GGA-PBEsol gives an adatom of nickel on the CsCl-type NiAl(110) surface terminated by both Al and Ni atoms (ideal cut) (remark: the same calculation in r2SCAN missed its lab check on pure metals' adatoms) a migration barrier (along [001]) of 0.51 eV, an activation energy of diffusion, formation plus migration (along [001], stoichiometric crystal at 300 °C) of 2.04 eV, a migration barrier (across [001]) of 0.51 eV and an activation energy of diffusion, formation plus migration (across [001], stoichiometric crystal at 300 °C) of 2.04 eV.
RPBE on r2SCAN geometries predicts that Li interstitial migration in tantalum carbide (Fm-3m) (remark: not checked against measurements) has a migration barrier (in all three dimensions) of 1.79 eV and a solution energy at the highest saddle (against bulk Li) of 6.27 eV.